## Mo5Cr3 in Cmmm
PBEsol results
computed band gap Eg: 0.00 eV

## Hf₂N₂Se in #194
AM05 results
computed band gap Eg: 0.57 eV